Calculated properties

compound & symmetry & case & theory & remark & result \\
\hline
amorphous Al$_2$O$_3$ film on bixbyite-phase In$_2$O$_3$(001) & - & Al atom (bonded to 1 F at 1.73 Å and 4 O at 1.80 to 1.96 Å; bonded to the added F; 1.7 Å into the amorphous Al2O3 from the interface) at an O vacancy with added F (charge +1; 1.4 Å into the amorphous Al2O3 from the interface) in a stack & PBEsol ΔSCF on HSE06 geometries & atoms' shifts narrowly missed their lab check; one small model of the interface; the frozen core made Al's shifts 12% off in test molecules & core-level Al 2p binding-energy shift (relative to the same atom without the defect) 0.56 eV; initial-state part of the Al 2p shift (relative to the same atom without the defect) 0.48 eV; final-state (screening) part of the Al 2p shift (relative to the same atom without the defect) 0.08 eV \\
HfZrO4 & Pc & N on O's site, on the O site with 2 Hf + 2 Zr neighbours at a mean 2.19 Å, net spin 1 μB at charge +6 and 0 μB at charge +5 & HISS & it has rearranged away from the named sites; one charge is never the lowest (negative U); an unsure charge correction; a lower structure may be missing; from an extrapolated curve; such values missed their lab check & relaxation energy (charge +5, from the geometry of charge +6) 1.46 eV; Huang Rhys factor (charge +5, from the geometry of charge +6) 45 \\
magnesia (MgO) & - & Ti$_\text{Mg}$–H$_\text{i}$, charge -1, spin 1, about C3v symmetry, nucleus: O with 6 Mg at 2.07 to 2.13 Å, 4.72 Å from the atom with the most spin, mean of 6 alike & r2SCAN on HSE06 geometries & in a test radical the isotropic part was over 25% off the all-electron value & isotropic ¹⁷O hyperfine coupling a -0.39 MHz; axial ¹⁷O hyperfine coupling b (A∥ = a + 2b) -0.12 MHz \\
the first transition state in the aqueous oxidation of the Si-Si bond of SiF3-Si(SiH3)(GeH3)2 (a cluster model of SiGe) by peracetic acid & - & 3 further explicit waters, etchant at 1 mol/L, multistep oxidation; at this point: Si-O forms and H transfer & ωB97M-V/SMD//B3LYP-D4 & - & Si-Si Wiberg bond order (bond to the leaving group) 0.90; intrinsic atomic orbital charge on the central Si 1.67 e; intrinsic atomic orbital charge on the leaving Si -0.18 e; Si-O Wiberg bond order (forming bond) 0.28 \\